At the HSE06 ΔSCF on r2SCAN+rVV10 geometries level, a surface Al atom (bonded to 3 N, and to Co of the adsorbate; level with the adsorbate-free surface's top heavy atom) beside intact adsorbed CoCp(CO)2 on bare AlN(10-10) (coverage 1.08 per nm²) (remark: its lab check passed, but had no case like this) shows a core-level Al 2p3/2 binding-energy shift (relative to the substrate's own line) of 0.37 eV.

According to PBEsol ΔSCF on r2SCAN+rVV10 geometries, an Al atom (bonded to 2 C, and to F of the surface) of intact adsorbed AlEt3 on fluorinated monoclinic HfO2(-111) with a surface F density of 18.3 × 10¹⁴ cm⁻² (surface concentration Γ = 0.76 nm⁻²) (remark: not checked against measurements; the surface is metastable, as it has a lower form; partly dissociated, with a bond stretched by over 18%; a bond of the surface opens) has a core-level Al 2p3/2 binding-energy shift (relative to Al bonded to 3 C in gaseous AlEt3) of 1.08 eV.

At the PBEsol ΔSCF on r2SCAN+rVV10 geometries level, a surface Al atom (bonded to 6 Ni and 2 Al, and to O of the adsorbate; 0.2 Å above the adsorbate-free surface's top heavy atom) beside intact adsorbed WOCl4 on bare NiAl(110) surface (surface concentration Γ = 1.08 nm⁻²) (remark: its lab check passed, but had no case like this; partly dissociated, with a bond stretched by over 18%) shows a core-level Al 2p3/2 binding-energy shift (relative to the substrate's own line) of 0.43 eV.

According to PBEsol ΔSCF on r2SCAN+rVV10 geometries, an Al atom (in C2H6Al; bonded to 2 C, and to Si of the surface) of the adsorbed product of the step Si-H* + AlMe3 → Si-AlMe2* + CH4 on H-terminated Si0.5Ge0.5(100)-(2×1) (one H per dimer atom) (surface concentration Γ = 0.82 nm⁻²) (remark: not checked against measurements; one random arrangement of the alloy; the product may have lower forms) has a core-level Al 2p3/2 binding-energy shift (relative to Al bonded to 3 C in gaseous AlMe3) of -1.39 eV.

According to r2SCAN ΔSCF on r2SCAN+rVV10 geometries, an Al atom (bonded to O and 2 C, and to O of the surface) of intact adsorbed AlMe2(OiPr) on hydroxylated monoclinic ZrO2(-111), with 4.5 bridging OH per nm² (coverage 0.75 per nm²) (remark: not checked against measurements; a bond of the surface opens) has a core-level Al 2p3/2 binding-energy shift (relative to Al bonded to O and 2 C in gaseous AlMe2(OiPr)) of -1.59 eV, an initial-state part of the Al 2p3/2 shift (relative to Al bonded to O and 2 C in gaseous AlMe2(OiPr)) of -0.33 eV and a final-state (screening) part of the Al 2p3/2 shift (relative to Al bonded to O and 2 C in gaseous AlMe2(OiPr)) of -1.26 eV.

According to HSE06 ΔSCF on r2SCAN+rVV10 geometries, an Al atom (bonded to 2 C and Cl, and to O of the surface) of intact adsorbed [AlMe2Cl]2 on OH-terminated α-cristobalite SiO2(101) bearing 4.9 single Si–OH groups per square nanometer (surface concentration Γ = 0.61 nm⁻²) (remark: not checked against measurements; partly dissociated, with a bond stretched by over 18%) has a core-level Al 2p3/2 binding-energy shift (relative to Al bonded to 2 C and 2 Cl in gaseous [AlMe2Cl]2) of -0.60 eV.

According to HSE06 ΔSCF on r2SCAN+rVV10 geometries, a surface Al atom (bonded to 4 O, and to Cl of the adsorbate; 0.8 Å above the adsorbate-free surface's top heavy atom) beside reacted WOCl4 (split into Cl2OW (on Al and O) and 2 × Cl (on Al)) on bare α-Al2O3 (0001) substrate (surface concentration Γ = 0.73 nm⁻²) (remark: its lab check passed, but had no case like this; other products may be lower) has a core-level Al 2p3/2 binding-energy shift (relative to the substrate's own line) of 0.13 eV.

According to PBEsol ΔSCF on r2SCAN+rVV10 geometries, an Al atom (bonded to 3 H and N) of intact adsorbed AlH3(NMe3) on Ir(111), with a quarter layer of O in fcc hollows (2×2) (coverage 0.98 per nm²) (remark: not checked against measurements; at best metastable, as a reacted form is lower) has a core-level Al 2p3/2 binding-energy shift (relative to Al bonded to 3 H and N in gaseous AlH3(NMe3), after adding the adsorbate-free surface's work function) of -0.78 eV.

According to r2SCAN ΔSCF on r2SCAN+rVV10 geometries, an Al atom (bonded to 3 C, and to N of the surface) of intact adsorbed AlEt3 on bare GaN(10-10) surface (surface concentration Γ = 1.01 nm⁻²) (remark: not checked against measurements; at best metastable, as a reacted form is lower) has a core-level Al 2p3/2 binding-energy shift (relative to Al bonded to 3 C in gaseous AlEt3) of -0.89 eV, an initial-state part of the Al 2p3/2 shift (relative to Al bonded to 3 C in gaseous AlEt3) of 0.71 eV and a final-state (screening) part of the Al 2p3/2 shift (relative to Al bonded to 3 C in gaseous AlEt3) of -1.60 eV.

According to PBEsol ΔSCF on r2SCAN+rVV10 geometries, an Al atom (in C2H6Al; bonded to 2 C, and to 4 Cu of the surface) of the adsorbed product of the step AlMe3 → AlMe2* + Me* on bare Cu(100) (coverage 0.99 per nm²) (remark: not checked against measurements; the product may have lower forms) has a core-level Al 2p3/2 binding-energy shift (relative to Al bonded to 3 C in gaseous AlMe3, after adding the adsorbate-free surface's work function) of -2.24 eV.

According to PBEsol ΔSCF on r2SCAN+rVV10 geometries, an Al atom (bonded to 3 C, and to N of the surface) of intact adsorbed AlMe3 on NH2- and NH-covered beta-phase Si3N4(10-10) (4.5 and 4.5 per nm², respectively) (surface concentration Γ = 0.76 nm⁻²) (remark: not checked against measurements) has a core-level Al 2p3/2 binding-energy shift (relative to Al bonded to 3 C in gaseous AlMe3) of -2.87 eV.

According to r2SCAN ΔSCF on r2SCAN+rVV10 geometries, an Al atom (in C2H6Al; bonded to 2 C, and to 2 O of the surface) of the adsorbed product of the step AlMe3 → AlMe2* + Me* on W(110) with one threefold-site O atom per two top-layer W atoms (2×1 periodicity) (surface concentration Γ = 0.88 nm⁻²) (remark: not checked against measurements; the product may have lower forms) has a core-level Al 2p3/2 binding-energy shift (relative to Al bonded to 3 C in gaseous AlMe3, after adding the adsorbate-free surface's work function) of -0.89 eV, an initial-state part of the Al 2p3/2 shift (relative to Al bonded to 3 C in gaseous AlMe3, after adding the adsorbate-free surface's work function) of 1.02 eV and a final-state (screening) part of the Al 2p3/2 shift (relative to Al bonded to 3 C in gaseous AlMe3, after adding the adsorbate-free surface's work function) of -1.91 eV.